[r2SCAN] TiPtAl5 [P4/mmm], Si substituting for Al (12-fold site), 1 in 20: substitution energy = 0.7 eV
[rVV10] triclinic NbS₃, Na substituting for Nb (site 1 of 2), 1 in 8: substitution energy = 1.6 eV
[LDA] Ag1 Pd5 Si1 [P4/mmm, No. 123], Pb substituting for Ag, 1 in 4 (remark: doubtful: it includes the strain energy of another functional's geometry): substitution energy = -1.2 eV
[LDA] CrSnO2 [P63/mmc], Al substituting for Cr, 1 in 8 (remark: doubtful: it includes the strain energy of another functional's geometry): substitution energy = -2.7 eV